Computed values

1. Co-for-Al substitution at the Σ7 (321)[$\bar{1}$11] STGB of CsCl-type NiAl, 1 solute atom per 0.92 nm²: RPBE (remark: not checked against measurements) energy of the solute at its most stable segregation site minus that on a substitutional site in bulk NiAl -0.30 eV